First-principles data

mBEEF run on ordered In0.25Al0.25Ga0.5Sb0.25As0.75 [Pmm2, no. 25] finished: mixing energy relative to InAl3SbAs3 and InGa3SbAs3 in the Pmm2 structure = 9.256 meV per atom